Simulation summary

Q: What does HSE06 at r2SCAN's lattice give for the complex formed by a Si dopant on an Al site and a Zn dopant on an Al site (Si_{Al}–Zn_{Al}) in sapphire (alumina) (C1-symmetric defect with net charge +1)?
A: The mean distance from Si to 3 O neighbours (for the defect's Si) is 1.754 Å.

Q: What does RPBE at r2SCAN's lattice give for the complex formed by a N dopant on an O site and a Si dopant on a La site (N_{O}–Si_{La}) in hexagonal lanthanum oxide (space group P-3m1) (charge state 0, 4-coordinated O site, C1 but close to Cs symmetry)?
A: The mean distance from Si to 3 O neighbours (for the defect's Si) is 1.700 Å and the bond length N-Si (at the defect) is 1.719 Å.